At the r2SCAN+D3(BJ) level, C5H6IN3O2 in P212121 (at 2 GPa) (remark: doubtful) shows a directional harmonic mean hole mass ⟨1/mh*⟩⁻¹ of 5.200 m0.
At the r²SCAN level, Mo2Lu2C3 in C2/m, no. 12 (biaxial ε∥ = -0.75%, (001) plane) shows a longest Lu bond length in the first coordination shell of 2.505 Å and a relative change in the (001) interplanar spacing of 0.551 %.
At the SevenNet-0 (machine-learned potential) level, LaH3 in P63/mmc shows a ΔHf of -0.64 eV atom⁻¹.
According to DFT-LDA, Y3CuSe6 in P-1 (+1% uniaxial strain along [001]) has an electronic density of states near the Fermi level (within about 0.2 eV) of 0.235 states/eV per atom, an E_strain of 0.455 meV per atom and a uniaxial stress (tension positive) of 0.556 GPa.
According to PBE0, C3H5ClN2Se in P21/c has a calculated band-gap energy of 5.94 eV.
At the r²SCAN level, Sr4PBiO in I4mm, no. 107 shows a ΔHf of -1.75 eV atom⁻¹.
At the GGA-PBEsol level, Mn3Nb2V in I4/mmm, no. 139 shows a mean atomic volume of 13.1 Å3/atom.
At the PBEsol+DMFT level, V2MgO5 in Cmcm, no. 63 (pressurized to 9 GPa) shows a long-time d-shell moment in the paramagnet (maximum over sites) of 1.006 μB and a largest instantaneous d-electron local moment of 1.591 μB.
At the r²SCAN level, VZr5C6 in C2/m, no. 12 (remark: doubtful: two programs disagree under PBEsol) shows a ΔHf of -0.91 eV atom⁻¹.
According to r²SCAN, Rb2CaSe2O8 in R-3m (-1.5% biaxial strain in the (0001) plane) (remark: doubtful) has a directional harmonic mean hole mass ⟨1/mh*⟩⁻¹ of 3.682 m0.
According to MEAM (force field), Pt2Al3 in P-3m1 (remark: without LO-TO splitting) has a highest optical phonon frequency at Γ of 457 cm⁻¹.
According to PET-OMat-S (machine-learned potential), Fe3AlSiGe in P4/nmm has a mean atomic volume of 11.4 Å3/atom.